{"compound": "gas-phase ion-pair formation e⁻ + W(O)Me → WO⁺ + CH3⁻ + e⁻", "method": "CCSD(T)//ωB97X-D3(BJ)", "remark": "not checked against measurements", "thermochemical threshold at 0 K [eV]": 10.44}
{"compound": "the gas-phase dissociative ionization e⁻ + ScH(vinyl)2 → Sc(vinyl)2⁺ + H + 2 e⁻", "method": "ωB97M-V//ωB97X-D3(BJ)", "remark": "not checked against measurements", "thermochemical threshold at 0 K [eV]": 8.74}
{"compound": "dipolar dissociation (DD) channel e⁻ + C₂H₃ → [CH]⁻ + [CH₂]⁺ + e⁻ (gas phase)", "system": "parent molecule: vinyl radical", "method": "r²SCAN-D4//ωB97X-D3(BJ)", "remark": "not checked against measurements", "thermochemical threshold at 0 K [eV]": 16.19}
{"compound": "gas-phase dissociative ionization e⁻ + InCl(OiPr) → In(OiPr)⁺ + Cl + 2 e⁻", "method": "B2GP-PLYP-D3(BJ)//ωB97X-D3(BJ)", "remark": "not checked against measurements", "thermochemical threshold at 0 K [eV]": 10.22}
{"compound": "gas-phase ion-pair formation e⁻ + La(vinyl)Cl2 → La(vinyl)Cl⁺ + Cl⁻ + e⁻", "method": "r²SCAN-D4//ωB97X-D3(BJ)", "remark": "not checked against measurements", "thermochemical threshold at 0 K [eV]": 7.11}
{"compound": "reaction TaO₂F(g) + e⁻ → TaOF⁻(g) + O(g)", "method": "r²SCAN-D4//ωB97X-D3(BJ)", "remark": "not checked against measurements", "thermochemical threshold at 0 K [eV]": 5.37}
{"compound": "gas-phase ion-pair formation e⁻ + CH2C≡CH → CHCCH⁺ + H⁻ + e⁻", "system": "parent molecule: propargyl radical", "method": "PBE0-D3(BJ)//ωB97X-D3(BJ)", "remark": "not checked against measurements", "thermochemical threshold at 0 K [eV]": 12.50}
{"compound": "reaction Si₂H₅Cl(g) + e⁻ → Si₂H₅⁻(g) + Cl(g)", "system": "parent molecule: chlorodisilane", "method": "PBE0-D3(BJ)//ωB97X-D3(BJ)", "remark": "not checked against measurements", "thermochemical threshold at 0 K [eV]": 2.68}
{"compound": "gas-phase dissociative electron attachment e⁻ + HNEt2 → CH3CH2NHCH2 + CH3⁻", "system": "parent molecule: diethylamine", "method": "B2GP-PLYP-D3(BJ)//ωB97X-D3(BJ)", "remark": "not checked against measurements", "thermochemical threshold at 0 K [eV]": 3.40}
{"compound": "dissociative ionization of gas-phase RuO₂H by electron impact to give Ru(O)H⁺ + O + 2e⁻", "method": "ωB97M-V//ωB97X-D3(BJ)", "remark": "not checked against measurements; unsure, as CCSD(T) disagrees; a ground state's spin is unsure", "thermochemical threshold at 0 K [eV]": 13.90}
{"compound": "gas-phase dissociative ionization e⁻ + iPr-fmd → (CH3)2CHNCH⁺ + NiPr + 2 e⁻", "system": "parent molecule: the neutral radical of the N,N'-diisopropylformamidinato ligand", "method": "ωB97M-V//ωB97X-D3(BJ)", "remark": "not checked against measurements", "thermochemical threshold at 0 K [eV]": 9.65}
{"compound": "I⁻ + BaI⁺ ion-pair channel of gas-phase BaI₂ under electron impact", "method": "CCSD(T)//ωB97X-D3(BJ)", "remark": "not checked against measurements", "thermochemical threshold at 0 K [eV]": 5.84}
{"compound": "dissociative ionization of gas-phase Si(SiCl₃)Cl₂ by electron impact to give Si(SiCl₃)Cl⁺ + Cl + 2e⁻", "method": "CCSD(T)//ωB97X-D3(BJ)", "remark": "not checked against measurements", "thermochemical threshold at 0 K [eV]": 11.92}
{"compound": "gas-phase dissociative ionization e⁻ + AlMe2(OH2) → AlMe2 + H2O⁺ + 2 e⁻", "method": "r²SCAN-D4//ωB97X-D3(BJ)", "remark": "not checked against measurements", "thermochemical threshold at 0 K [eV]": 12.92}
{"compound": "gas-phase dissociative electron attachment e⁻ + GaH(OEt) → GaH + OEt⁻", "method": "B2GP-PLYP-D3(BJ)//ωB97X-D3(BJ)", "remark": "not checked against measurements", "thermochemical threshold at 0 K [eV]": 0.81}
{"compound": "gas-phase dissociative ionization e⁻ + AlH(OMe)2 → Al(OMe)2⁺ + H + 2 e⁻", "method": "PBE0-D3(BJ)//ωB97X-D3(BJ)", "remark": "not checked against measurements", "thermochemical threshold at 0 K [eV]": 10.41}
{"compound": "dissociative electron attachment to gas-phase C₂HCl₃ yielding Cl⁻ and CCl₂CH", "system": "parent molecule: trichloroethylene", "method": "ωB97M-V//ωB97X-D3(BJ)", "remark": "not checked against measurements", "thermochemical threshold at 0 K [eV]": 0.48}
{"compound": "the gas-phase dissociative ionization e⁻ + NiCl2(NH3) → NiCl(NH3) + Cl⁺ + 2 e⁻", "method": "B2GP-PLYP-D3(BJ)//ωB97X-D3(BJ)", "remark": "not checked against measurements", "thermochemical threshold at 0 K [eV]": 15.66}
{"compound": "dissociative electron attachment to gas-phase IrH₂F₂ yielding H⁻ and IrHF₂", "method": "B2GP-PLYP-D3(BJ)//ωB97X-D3(BJ)", "remark": "not checked against measurements", "thermochemical threshold at 0 K [eV]": 2.00}
{"compound": "the gas-phase dissociative electron attachment e⁻ + YCl2Br → YClBr + Cl⁻", "method": "ωB97M-V//ωB97X-D3(BJ)", "remark": "not checked against measurements", "thermochemical threshold at 0 K [eV]": 1.76}
{"compound": "gas-phase dissociative electron attachment e⁻ + Mg(OMe) → Mg + OCH3⁻", "method": "ωB97M-V//ωB97X-D3(BJ)", "remark": "not checked against measurements", "thermochemical threshold at 0 K [eV]": 0.76}
{"compound": "gas-phase dissociative electron attachment e⁻ + InH2(tBu) → InH(tBu) + H⁻", "method": "r²SCAN-D4//ωB97X-D3(BJ)", "remark": "not checked against measurements", "thermochemical threshold at 0 K [eV]": 2.12}
{"compound": "dipolar dissociation (DD) channel e⁻ + CF₃CH₂OCF₂CHF₂ → [CHF₂]⁻ + [CF₃CH₂OCF₂]⁺ + e⁻ (gas phase)", "system": "parent molecule: 1,1,2,2-tetrafluoroethyl 2,2,2-trifluoroethyl ether", "method": "ωB97M-V//ωB97X-D3(BJ)", "remark": "not checked against measurements", "thermochemical threshold at 0 K [eV]": 10.81}
{"compound": "gas-phase ion-pair formation e⁻ + WOCl4(NCMe) → WOCl3(NCMe)⁺ + Cl⁻ + e⁻", "system": "NCMe: acetonitrile", "method": "B2GP-PLYP-D3(BJ)//ωB97X-D3(BJ)", "remark": "not checked against measurements", "thermochemical threshold at 0 K [eV]": 6.50}